Crystal, Space group, System, Functional, Result
TiW₂NbC₄, "Pmm2, No. 25", -, MACE-MPA-0 (machine-learned potential), lowest optical phonon frequency at Γ (imaginary shown as negative) 134.0 1/cm
PbZnSeTe, R3m, -, DFT-PBE, "lowest optical phonon frequency at Γ (imaginary shown as negative) 25.43 1/cm; orientationally averaged electronic relative permittivity εr,∞ 8.635; isotropically averaged refractive index n(λ → ∞) 2.939"
Ca₂SSe, "P6̄m2, No. 187", -, DFT-PBEsol, lowest optical phonon frequency at Γ (imaginary shown as negative) 100.4 1/cm
TiSiC₂, "P6₃mc, No. 186", [11̄00] axis strained uniaxially by -1.5%, SevenNet-l3i5 (machine-learned potential), lowest optical phonon frequency at Γ (imaginary shown as negative) 84.19 1/cm